Formula	Theory	Remark	Result
ZrAl₃(001) on α-W(110), lattice match 2	r2SCAN+rVV10	-	work of separation (WoS) 4.32 J m⁻²; d_min (film–substrate) 2.56 Å; contact potential difference -0.746 eV
P-3m1 Sb2Te(0001) on Fm-3m Cu(100), fit 4	r2SCAN+rVV10	-	work of separation (WoS) 1.38 J m⁻²; d_min (film–substrate) 2.48 Å; contact potential difference -0.491 eV
bilayer of NbRhTe₄	r2SCAN+rVV10	this method failed a lab check: work of separation	reversible work of separation per unit interface area 0.371 J m⁻²
AgLaOS(001) on Bi₂O₂Se(103)	r2SCAN+rVV10	-	work of separation (WoS) 0.964 J m⁻²; d_min (film–substrate) 2.37 Å; interfacial dipole 0.205 eV
SiTe₂(0001) on Cu(111)	r2SCAN+rVV10	-	work of separation (WoS) 1.60 J m⁻²; d_min (film–substrate) 2.49 Å; contact potential difference 0.151 eV
Al₃Sc(111) on a rock salt-type TaC(110) substrate	r2SCAN+rVV10	-	interfacial cleavage energy 3.73 J m⁻²; adhesion work (no more than twice the surface energy of the metal) 3.00 J m⁻²; angle of contact 0 °; separation between the metal and substrate slabs 1.92 Å
Sn(110) on TmAu(110)	r2SCAN+rVV10	-	work of separation (WoS) 1.88 J m⁻²; d_min (film–substrate) 2.77 Å; contact potential difference 0.905 eV
Ir(001) on a HfO₂(101) (tetragonal zirconia type) substrate	r2SCAN+rVV10	this method failed a lab check: a work of adhesion's change between two substrates	interfacial cleavage energy 1.79 J m⁻²; adhesion work (no more than twice the surface energy of the metal) 1.79 J m⁻²; angle of contact 120 °